Calculated properties

Within r2SCAN+rVV10, for the best-conducting or the mean polarisation, Na₂H (space group Ibam, orthorhombic) is found to have an energy of the lowest plasmon for the best-conducting or the mean polarisation of 2.81 eV.